First-principles data

PBEsol ΔSCF on r²SCAN+rVV10 geometries run on a-SiO2 (4.1 OH/nm²), C atom (in C8H18MoN2; bonded to N and 3 C; C-N 1.45 Å, C-C 1.53 Å) of the adsorbed product of the step O-H* + O-Mo(NtBu)2(NMe2)* → (O)2Mo(NtBu)2* + HNMe2 (earlier: Mo(NtBu)2(NMe2)2 binds at O-H and loses NMe2 as HNMe2), surface coverage 0.69 nm⁻² (remark: its lab check passed, but had no case like this; one small patch, and a learned potential made the glass; the surface is metastable, as it has a lower form; the product may have lower forms) finished: core-level C 1s binding energy (from the vacuum level of the adsorbate-free surface, calibrated to one measured line) = 291.25 eV